Computed values

When K2TaNbO6 in Fm-3m is calculated with vdW-DF-cx, the bulk modulus is 192 GPa. When La2IrRhAu in Pm is calculated with MACE-MPA-0 (machine-learned potential), the bulk modulus is 84 GPa. When Ga5N2PAs2 in R3m is calculated with r2SCAN, the bulk modulus is 97 GPa. When Hf2Zr7 in P-62m is calculated with PET-OMat-S (machine-learned potential), the bulk modulus is 91 GPa. We ran PBEsol on La4PdZn in P4/mcc and found that its bulk modulus is 43 GPa. When Fe6In2Sn3Pb in Imm2 is calculated with r2SCAN (remark: not the ground state), the bulk modulus is 81 GPa. When Mn4Co3Ni in Fmm2 is calculated with MEAM (force field), the bulk modulus is 170 GPa. When Cs3Rb2AuBi2 in R-3m is calculated with PET-OMAD-S (machine-learned potential), the bulk modulus is 13 GPa. When Ni5PdC2 in C2 is calculated with PET-OMat-S (machine-learned potential), the bulk modulus is 186 GPa. When Pd6NiIn5 in Immm is calculated with PET-OMat-S (machine-learned potential), the bulk modulus is 113 GPa. We ran PET-OMat-S (machine-learned potential) on LuGe in P21/m and found that its bulk modulus is 83 GPa. We ran r2SCAN on Hf2Ti2Mn3Ir in Pmmm (remark: doubtful) and found that its bulk modulus is 151 GPa. We ran PET-OMat-S (machine-learned potential) on Mo5B2P in I4/mcm and found that its bulk modulus is 266 GPa. When Nb2PtGa3 in P63/mmc is calculated with PBEsol, the bulk modulus is 187 GPa. We ran LDA on Al6NAsSb4 in C2 and found that its bulk modulus is 70 GPa. We ran MACE-MPA-0 (machine-learned potential) on Ca2Sc2Sb2P in I4/mmm and found that its bulk modulus is 52 GPa. When La3RhPt2Sn3 in P-62m is calculated with PBEsol, the bulk modulus is 107 GPa. When In5GeSe2S2 in C2/m is calculated with PET-OMat-S (machine-learned potential), the bulk modulus is 40 GPa. When Ru3Pt5 in P4/mmm is calculated with PET-OMat-S (machine-learned potential), the bulk modulus is 253 GPa. When Ca8Rh in Fm-3m is calculated with PET-OMat-S (machine-learned potential), the bulk modulus is 18 GPa. When Ti5Si3O in P63/mcm is calculated with MACE-MPA-0 (machine-learned potential), the bulk modulus is 173 GPa. We ran r2SCAN on Co4W2SiGe3 in Amm2 and found that its bulk modulus is 207 GPa. We ran MACE-MPA-0 (machine-learned potential) on WRu5 in P-62m and found that its bulk modulus is 366 GPa. We ran PBEsol on BaAu2Si in I41/amd and found that its bulk modulus is 67 GPa.